DFT results

double perovskite LiPr2IrO6 / DFT-PBE (remark: 4f moments left out) / net magnetization 0.2 μB/atom
orthorhombic β-lithium aluminium oxide / DFT-PBE / net magnetization 0.0 μB/atom
LiScTiO4 (space group Cm, No. 8) / DFT (r2SCAN) / net magnetization 0.0 μB/atom
NaGdHgF6 (space group P3, No. 143) / DFT (r2SCAN) (remark: the magnetic order is undecided) / net magnetization 0.8 μB/atom
Li2Mg2W2O9 (space group P-3c1, No. 165) / DFT (r2SCAN) / net magnetization 0.0 μB/atom
HgGa2Se4 (space group I-42m) / HSEsol / net magnetization 0.0 μB/atom
Sillén X1 phase BaBiO2Br / vdW-DF3-opt2 / net magnetization 0.0 μB/atom
PbCd(SeO4)2 (space group P321, No. 150) / DFT (r2SCAN) / net magnetization 0.0 μB/atom